According to rev-vdW-DF2, the band of the symmetric Si-O stretch of O bonded to two Si (mixed with the motion of the slab's own bonds; skeletal bend at Si bonded to C and three O; one mode per cell) at the reacting site after the step O-H* + SiPh(OMe)3 → O-SiPh(OMe)2* + MeOH on (101) surface of α-cristobalite SiO2 with 4.9 Q³ silanols/nm² (cell area 1.6 nm²) (remark: the product may have lower forms) has a mean length of the bonds involved in the stretch of 1.626 angstrom.

At the HSE06 level, Y on Ga's site in ZnInGaO4 (R3m) (with the pure elements as reservoirs) (remark: a hybrid suits this metal reservoir poorly; not checked against measurements) shows an energy of defect formation with the Fermi level at the gap centre of -3.19 eV, a favored charge state for the Fermi level at the gap center of 0.00 e and a formation energy at the VBM for charge state 0 of -3.19 eV.